Relaxed structures from a DFT study of CH3CHCH2 adsorbed on Al-terminated D023-ZrAl3(110)

They can include metastable forms and reference structures, such as a clean host or a free molecule. Learned potentials proposed many of the starting structures, and made any amorphous part.

A slab (Al66C3H6Zr18), relaxed in rev-vdW-DF2 with the first 48 atoms held:
93
Lattice="12.1265 0 0 -0.2084 12.1247 0 0 0 25" pbc="T T F"
Al 6.063 0 6
Al 0.993 1.01 6
Al 8.05 2.021 6
Al 2.979 3.031 6
Al 10.036 4.042 6
Al 4.966 5.052 6
Al -0.104 6.062 6
Al 6.952 7.073 6
Al 1.882 8.083 6
Al 8.938 9.094 6
Al 3.869 10.104 6
Al 10.925 11.114 6
Al 3.529 0.505 7.417
Zr 10.662 1.439 7.417
Zr 5.437 2.602 7.417
Al 0.444 3.537 7.417
Al 7.502 4.546 7.417
Zr 2.508 5.481 7.417
Zr 9.41 6.644 7.417
Al 4.416 7.579 7.417
Al 11.474 8.588 7.417
Zr 6.481 9.523 7.417
Zr 1.256 10.685 7.417
Al 8.389 11.62 7.417
Al 6.063 0 8.834
Al 0.993 1.01 8.834
Al 8.05 2.021 8.834
Al 2.979 3.031 8.834
Al 10.036 4.042 8.834
Al 4.966 5.052 8.834
Al -0.104 6.062 8.834
Al 6.952 7.073 8.834
Al 1.882 8.083 8.834
Al 8.938 9.094 8.834
Al 3.869 10.104 8.834
Al 10.925 11.114 8.834
Zr 3.451 0.581 10.25
Al 10.584 1.516 10.25
Al 5.515 2.525 10.25
Zr 0.522 3.46 10.25
Zr 7.423 4.623 10.25
Al 2.43 5.558 10.25
Al 9.488 6.567 10.25
Zr 4.495 7.502 10.25
Zr 11.396 8.665 10.25
Al 6.403 9.599 10.25
Al 1.334 10.608 10.25
Zr 8.467 11.543 10.25
Al 6.057 0.007 11.584
Al 8.05 2.021 11.584
Al 10.044 4.034 11.587
Al -0.098 6.061 11.583
Al 1.882 8.084 11.584
Al 3.863 10.106 11.582
Al 1.008 1.023 11.742
Al 2.961 3.019 11.745
Al 4.981 5.064 11.72
Al 6.943 7.062 11.717
Al 8.949 9.103 11.717
Al 10.911 11.101 11.719
Zr 10.654 1.433 13.05
Zr 2.515 5.502 13.037
Zr 9.432 6.622 13.045
Zr 6.46 9.544 13.044
Zr 1.25 10.668 13.037
Zr 5.444 2.607 13.051
Al 3.408 0.618 13.399
Al 0.559 3.428 13.385
Al 7.453 4.609 13.406
Al 4.482 7.536 13.408
Al 11.41 8.631 13.406
Al 8.438 11.555 13.406
Al 6.046 0.016 14.234
Al 8.049 2.02 14.226
Al 10.053 4.023 14.241
Al -0.081 6.04 14.235
Al 1.883 8.085 14.227
Al 3.846 10.127 14.233
Al 5.011 5.1 14.519
Al 6.953 7.074 14.518
Al 8.939 9.092 14.518
Al 10.881 11.066 14.519
Al 0.879 0.897 14.769
Al 3.098 3.143 14.775
H 3.449 0.236 16.525
C 1.581 1.369 16.606
C 2.25 2.754 16.552
H 1.504 3.559 16.68
C 2.537 0.305 17.145
H 1.874 11.426 17.174
H 0.686 1.398 17.259
H 2.994 2.877 17.365
H 2.866 0.561 18.17

A slab (Al66C3H6Zr18), relaxed in rev-vdW-DF2 with the first 48 atoms held:
93
Lattice="12.1265 0 0 -0.2084 12.1247 0 0 0 25" pbc="T T F"
Al 6.063 0 6
Al 0.993 1.01 6
Al 8.05 2.021 6
Al 2.979 3.031 6
Al 10.036 4.042 6
Al 4.966 5.052 6
Al -0.104 6.062 6
Al 6.952 7.073 6
Al 1.882 8.083 6
Al 8.938 9.094 6
Al 3.869 10.104 6
Al 10.925 11.114 6
Al 3.529 0.505 7.417
Zr 10.662 1.439 7.417
Zr 5.437 2.602 7.417
Al 0.444 3.537 7.417
Al 7.502 4.546 7.417
Zr 2.508 5.481 7.417
Zr 9.41 6.644 7.417
Al 4.416 7.579 7.417
Al 11.474 8.588 7.417
Zr 6.481 9.523 7.417
Zr 1.256 10.685 7.417
Al 8.389 11.62 7.417
Al 6.063 0 8.834
Al 0.993 1.01 8.834
Al 8.05 2.021 8.834
Al 2.979 3.031 8.834
Al 10.036 4.042 8.834
Al 4.966 5.052 8.834
Al -0.104 6.062 8.834
Al 6.952 7.073 8.834
Al 1.882 8.083 8.834
Al 8.938 9.094 8.834
Al 3.869 10.104 8.834
Al 10.925 11.114 8.834
Zr 3.451 0.581 10.25
Al 10.584 1.516 10.25
Al 5.515 2.525 10.25
Zr 0.522 3.46 10.25
Zr 7.423 4.623 10.25
Al 2.43 5.558 10.25
Al 9.488 6.567 10.25
Zr 4.495 7.502 10.25
Zr 11.396 8.665 10.25
Al 6.403 9.599 10.25
Al 1.334 10.608 10.25
Zr 8.467 11.543 10.25
Al 6.055 0.007 11.586
Al 8.048 2.021 11.585
Al 10.043 4.034 11.586
Al -0.098 6.059 11.582
Al 1.882 8.083 11.584
Al 3.861 10.106 11.582
Al 1.011 1.025 11.747
Al 2.962 3.018 11.745
Al 4.98 5.065 11.719
Al 6.942 7.063 11.716
Al 8.947 9.104 11.717
Al 10.91 11.102 11.719
Zr 5.444 2.608 13.05
Zr 2.514 5.5 13.038
Zr 9.43 6.622 13.044
Zr 6.458 9.545 13.044
Zr 1.248 10.667 13.038
Zr 10.653 1.434 13.051
Al 3.412 0.613 13.388
Al 0.558 3.427 13.39
Al 7.452 4.61 13.408
Al 4.48 7.536 13.407
Al 11.409 8.631 13.408
Al 8.435 11.558 13.406
Al 6.044 0.018 14.241
Al 8.048 2.022 14.227
Al 10.053 4.024 14.24
Al -0.083 6.041 14.235
Al 1.881 8.084 14.226
Al 3.845 10.126 14.234
Al 5.009 5.099 14.52
Al 6.951 7.074 14.517
Al 8.937 9.093 14.517
Al 10.877 11.066 14.519
Al 0.869 0.896 14.774
Al 3.09 3.144 14.757
C 1.68 1.326 16.552
C 2.34 2.712 16.579
H 2.447 0.542 16.703
H 1.548 3.478 16.695
H 0.94 1.201 17.367
H 4.197 2.168 17.592
C 3.361 2.878 17.706
H 3.79 3.894 17.737
H 2.898 2.683 18.692
